With LDA, we obtain for a free-standing 2D crystal of SbI3 a mean in-plane Young's modulus of the sheet of 16.46 N/m. Calculations on a free-standing 2D crystal of ordered GaTe0.5S0.5 with PET-OMAD-S+D3(BJ) (machine-learned potential) yield a mean in-plane Young's modulus of the sheet of 59.61 N/m. Calculations on a free-standing 2D crystal of BP with PET-OMat-S+D3(BJ) (machine-learned potential) yield a mean in-plane Young's modulus of the sheet of 129.5 N/m. Calculations on a free-standing 2D crystal of Al2BN3 with GGA-PBEsol yield a mean in-plane Young's modulus of the sheet of 147.9 N/m. Calculations on a free-standing 2D crystal of Mg3Br4Cl2 with GGA-PBEsol yield a mean in-plane Young's modulus of the sheet of 34.69 N/m. With CHGNet 0.3.0 (machine-learned potential), we obtain for a free-standing 2D crystal of B3PN2 a mean in-plane Young's modulus of the sheet of 36.69 N/m. With r²SCAN+rVV10, we obtain for a sheet of CrOCl a mean in-plane Young's modulus of the sheet of 146.3 N/m and a largest spin moment on one atom of 2.436 μB. Calculations on a free-standing 2D crystal of HAlO2 with r²SCAN+D3(BJ)-ATM yield a mean in-plane Young's modulus of the sheet of 189.4 N/m.